DFT results

r2SCAN+rVV10 predicts that the reaction SiH2Cl2(g) → SiHCl2* + H* (dissociative adsorption) at the two atoms of one dimer (bare Si and bare Si) on clean Si(001)-(2×1) under −3.0% biaxial strain (A = 2.22 nm² per surface cell) has a zero-point correction to the activation barrier (from the adsorbed state) of -0.02 eV, a zero-point correction to the transition-state energy (relative to the separated reactants) of -0.01 eV, a zero-point correction to the adsorption energy before reaction of 0.01 eV and a zero-point correction to the reaction energy (from the separated reactants to the product) of 0.02 eV.
r2SCAN+rVV10 predicts that the etch step (*O)2SiF2 + CHF3(g) → (*O)SiF3 + *OCHF2 (CHF3 breaking the Si-O back bond) on α-quartz SiO$_{2}$(0001) with a geminal silanol density of 9.7 nm⁻² (simulation cell of 1.44 nm²) has a zero-point correction to the activation barrier (from the adsorbed state) of -0.02 eV, a zero-point correction to the transition-state energy (relative to the separated reactants) of 0.00 eV, a zero-point correction to the adsorption energy before reaction of 0.02 eV and a zero-point correction to the reaction energy (from the separated reactants to the product) of 0.06 eV.
r2SCAN+rVV10 gives the reaction PH3(g) + H* → PH2* + H2(g) (exchange with a surface group; the two bonds swap partners) at a surface Si atom on hydrogen-covered silicon (001)-2×1 surface with a single subsurface germanium atom immediately under the reacting site (A = 2.36 nm² per surface cell) a zero-point correction to the activation barrier (from the adsorbed state) of -0.09 eV, a zero-point correction to the transition-state energy (relative to the separated reactants) of -0.05 eV, a zero-point correction to the adsorption energy before reaction of 0.05 eV and a zero-point correction to the reaction energy (from the separated reactants to the separated products) of -0.10 eV.